the reaction acac* → CH3C(CH)O* + CH3CO* on Ni/Si-terminated NiSi(111), acac: acetylacetonate; rev-vdW-DF2 (remark: this method missed its lab check; the barrier may be too low, as DFT didn't follow the whole path); forward activation barrier from the adsorbed reactant 0.75 eV
transformation of Si(OH)3(OB(OH)2) into BF(OH)2 and Si(OH)4 by reaction with HF under aqueous conditions, undissociated solutes at 1 mol L⁻¹ in pure water, no explicit solvent molecules; DLPNO-CCSD(T)/CBS//B3LYP-D4 plus ωB97M-V/SMD solvation (remark: ωB97M-V favors borates' fluorination far too much, to judge by measurements; the continuum hydrates HF too weakly); Gibbs free energy of reaction at 25 °C -23.3 kJ mol⁻¹
clean Ir(111) surface, surface Ir atom (bonded to 9 Ir, and to N of the adsorbate; 0.2 Å above the adsorbate-free surface's top heavy atom) beside intact adsorbed NF3, θ = 0.98 nm⁻²; RPBE ΔSCF on r²SCAN+rVV10 geometries (remark: its lab check passed, but had no case like this; at best metastable, as a reacted form is lower); binding energy of the Ir 4f7/2 photoemission line (zero at the Fermi level, calibrated using one measured line) 60.77 eV; EB(Ir 4f7/2) − EB(substrate Ir 4f7/2) -0.04 eV
Al-substituted 4H-SiC (P63mc, 2.78% of C atoms replaced, dopant density 1.3×10²¹ cm⁻³), charge-neutral periodic doping, quasicubic site bonded to 4 silicon atoms, cell fixed to the undoped r2SCAN lattice, dopant site symmetry 3m, no spin-orbit interaction; LAK on r²SCAN geometries (remark: not checked against measurements; another form is close in energy, and other methods may prefer it); band velocity relative to the undoped band's (corrected for the array's band folding, valence band, at the level that one hole per dopant would reach) 0.95; fraction of spectral weight preserved in the unfolded valence band at the energy that one hole per impurity atom would reach 75 %; share of the band on Al (valence band, at the level that one hole per dopant would reach) 0.3 %; share of the band on the replaced atom before doping (valence band, at the level that one hole per dopant would reach) 1.9 %
the gas-phase protolysis Pt(MeCp)(CH3)3 + H2O2 → Pt(MeCp)(CH3)2(OOH) + CH4; PW6B95-D3(BJ)//ωB97X-D3(BJ) (remark: the same calculation in ωB97M-V missed its lab check on transition metals' reaction enthalpies); ΔH_rxn at 298 K -10.9 kJ mol⁻¹
aqueous reaction CH3C(O)OOH + H8OSi4 (SMILES O[SiH]1[SiH2][SiH2][SiH2]1) → CH3COOH + H8O2Si4 (SMILES O[SiH]1O[SiH2][SiH2][SiH2]1), undissociated solutes at 1 mol L⁻¹ in pure water, no explicit solvent molecules; ωB97M-V/SMD//B3LYP-D4 (remark: checked against only a few measurements); Gibbs free energy of reaction at 25 °C -552.7 kJ mol⁻¹; reaction electronic energy -563.4 kJ mol⁻¹
isolated neutral I–Re atom pair, most stable electronic state found, plus sign indicates excess positive charge on the Re side; scalar-relativistic r²SCAN; permanent dipole moment (PDM) at R = 1.5 Å -0.57 D; permanent dipole moment (PDM) at R = 1.6 Å -0.03 D; permanent dipole moment (PDM) at R = 1.8 Å 0.76 D; permanent dipole moment (PDM) at R = 2 Å 0.92 D; permanent dipole moment (PDM) at R = 2.2 Å 1.18 D; permanent dipole moment (PDM) at R = 2.4 Å 0.39 D
t-ZrO2 (P42/nmc) with 3.12% N on the anion sites and 1.56% compensating O vacancies (per O site), lattice-matched to the (001) plane of the polar phase at 0% biaxial strain, in its own lowest-energy orientation, Zr32O61N2 supercell; DFT-PBEsol (remark: not checked against measurements); ⟨ε∞⟩ 5.66
Mo (molybdenum) [#229], unsupported 0.46-nm-thick nanosheet with (111) faces, made, 5-atomic-layer-thick film; DFT-r2SCAN (remark: this method missed its lab check on elements' work functions); work function 3.87 eV
hydrogen-doped SnO2 (space group P42/mnm) with 2.08% of the oxygen substituted (1.1×10²¹ dopant atoms/cm³), periodic charge-neutral doping, pristine r2SCAN lattice constants, SOC not included; TASK on r²SCAN geometries (remark: not checked against measurements); rigid-band EF − E_CBM of the pure host at equal electron concentration 1.210 eV; Fermi-level DOS of the undoped crystal in the rigid-band approximation (RBA) at the same electron density n 1.8e+21 per eV per cm³
the gas-phase dissociative ionization e⁻ + FeO(OH)2 → Fe(OH)2⁺ + O + 2 e⁻; CCSD(T)//ωB97X-D3(BJ) (remark: not checked against measurements; some of this molecule's thresholds have a large triples correction); 0 K thermochemical limit for the reaction 11.99 eV
Magnéli phase tetratitanium heptoxide; RPBE//rev-vdW-DF2 (remark: open d shells are described poorly without a U; only collinear orders in a small cell were searched); net moment m per formula unit 0.84 μ_B; largest atomic magnetic moment 0.29 μ_B
Si–O bond cleavage in Si(OSiH3)2(OH)-OSiH3 (SiO2 cluster model) by acetic acid in aqueous solution, extra explicit waters: 3, etchant: 1 M, mechanism: associative; ωB97M-V/SMD//B3LYP-D4 (remark: this method missed its lab check); electronic energy change on forming the reactant complex from the isolated reactants -50.7 kJ mol⁻¹; electronic energy of the first transition state (Si–O bond formation with 2 hydrogen transfers) with respect to the isolated reactants 1.3 kJ mol⁻¹; ΔE_elec of the first intermediate (adduct) vs. separated reactants -5.2 kJ mol⁻¹; electronic energy of TS2 (H transfer) relative to the separated reactants 3.9 kJ mol⁻¹; ΔE_elec of INT2 (adduct) vs. separated reactants 0.7 kJ mol⁻¹; ΔE(TS3, Si–O cleavage) relative to isolated reactants 9.1 kJ mol⁻¹
gas-phase dissociative electron attachment e⁻ + ZrCl(OMe) → Zr(OMe) + Cl⁻; ωB97M-V//ωB97X-D3(BJ) (remark: not checked against measurements; a ground state's spin is unsure); 0 K thermochemical limit for the reaction 1.49 eV
fluorinated m-HfO2(-111) at a coverage of 18.3 F atoms nm⁻², N atom (bonded to 2 H and C, and to Hf of the surface; donating 2 H bonds to F) of intact adsorbed aniline, θ = 0.76 nm⁻²; HSE06 ΔSCF on r²SCAN+rVV10 geometries (remark: its lab check passed, but had no case like this; the surface is metastable, as it has a lower form; a bond of the surface opens); N 1s XPS binding energy referred to the vacuum level of the surface before adsorption and calibrated to a single measured peak 406.99 eV
Ru [Fm-3m], Co on Ru's site at the intrinsic stacking fault on (111); DFT-r2SCAN; magnetic moment of the cobalt atom on the lattice site closest to the fault 1.55 μ_B; magnetic moment of the cobalt atom at a site remote from the fault plane 1.71 μ_B
gaseous Si(SiH3)Cl2, name: dichloro(silyl)silicon; binary-encounter-Bethe (BEB) theory on Hartree-Fock orbitals with an ωB97M-V threshold (remark: not checked against measurements); Maxwell-averaged electron ionisation rate coefficient ⟨σv⟩ at Te = 2 eV 4.3e-16 m³/s; Maxwell-averaged electron ionisation rate coefficient ⟨σv⟩ at Te = 3 eV 3.1e-15 m³/s; Maxwell-averaged electron ionisation rate coefficient ⟨σv⟩ at Te = 5 eV 2e-14 m³/s; Maxwell-averaged electron ionisation rate coefficient ⟨σv⟩ at Te = 10 eV 1e-13 m³/s
β-Ga2O3 (010), clean surface, reaction Ga* + 3 Htfac(g) → Ga vacancy holding 3 H + Ga(tfac)3(g) (tfac = trifluoroacetylacetonate) at a top Ga atom (originally bonded to 3 O), 1.37 nm² supercell; rev-vdW-DF2//r²SCAN+rVV10 (remark: r2SCAN+rVV10 missed its lab check on which materials etch; the surface is metastable, as it has a lower form); energy of the overall reaction per atom removed -3.62 eV
W-substitutional Os in freestanding ML 2H-WSe2; rev-vdW-DF2 (remark: such values missed their lab check); (0/1-) charge transition level above the VBM 1.69 eV; (0/1-) charge transition level below the CBM -0.09 eV; ε(0/-1) − E_vac -3.62 eV
SiHCl2* decomposition to SiHCl* + Cl* on the Si termination of C49-TiSi2(021) in the a < c < b cell setting; r²SCAN+rVV10//rev-vdW-DF2 (remark: the same calculation in rev-vdW-DF2 missed its lab check); forward activation barrier from the adsorbed reactant 0.66 eV
gas-phase reaction SnH3(NEt2) → SnH4 + EtN=CHMe; ωB97M-V//PBE0-D3(BJ) (remark: not checked against measurements); one-step activation enthalpy at 298 K 247.5 kJ mol⁻¹; one-step Gibbs energy of the transition state relative to the reactants at 298 K and 1 bar 250 kJ mol⁻¹; one-step Gibbs energy of the transition state relative to the reactants at 500 K and 1 bar 250 kJ mol⁻¹; one-step Gibbs energy of the transition state relative to the reactants at 700 K and 1 bar 250 kJ mol⁻¹
amorphous Al2O3 with 7.2 OH/nm², reaction O-H* + Ru(EtCp)(dmpd) → O-Ru(EtCp)* + Hdmpd (Ru(EtCp)(dmpd) = (2,4-dimethylpentadienyl)(ethylcyclopentadienyl)ruthenium), surface cell area 1.11 nm², p = 10 Pa; transition-state theory on ωB97M-V//r²SCAN+rVV10 (remark: r2SCAN+rVV10 missed its lab check on sticking probabilities; crowded by its periodic images; one patch of a glass that a learned potential made; the slab has a lower form); Arrhenius activation energy of the surface reaction starting from the adsorbed state at 250 °C 1.35 eV; log k (base 10, k in s⁻¹) for the surface reaction from the adsorbed state at 250 °C -1.3; log10 of the back-reaction rate constant in s⁻¹ at 250 °C 9.4; log10 γ (γ = reaction probability per collision) at 250 °C -7.8
CH3N adsorbed on δ-Ni2Si(100) (b < a < c setting) with Ni termination; rev-vdW-DF2; shortest N–Si bond length between adsorbate and surface 1.75 angstrom; shortest N–Ni bond length between adsorbate and surface 1.91 angstrom; d_C–H of the adsorbed species 1.10 angstrom; d_C–N of the adsorbed species 1.46 angstrom
4H-SiC (P63mc) with Ga on 6.25% of the C sites (3.0×10²¹ cm⁻³), periodic array of neutral dopants, site beside 4 Si (hexagonal), at the undoped r2SCAN lattice, site symmetry 3m, no spin-orbit coupling; HSE06 on r²SCAN geometries (remark: not checked against measurements; another form is close in energy, and other methods may prefer it; the conduction band edge is ill-defined); shift due to doping of the lowest-lying minority-spin state of the split conduction band minimum (CBM) -0.379 eV; spectral weight of the lowest component of the split conduction band minimum in the minority-spin channel 15 %; dopant-induced shift ΔE of the second-lowest sublevel of the minority-spin conduction-band edge 0.009 eV; 2nd-lowest Ec sublevel spectral weight (minority spin) 33 %; shift on doping of the third-lowest level into which the conduction band edge splits (minority spin) 0.261 eV; spectral weight of the third-lowest level into which the conduction band edge splits (minority spin) 21 %